Compound	Space group	System	Theory	Hole effective mass mh* harmonically averaged over directions [m0]
Na3Ba3As2Bi	P-62m	external pressure of 4.5 GPa	SCAN	0.267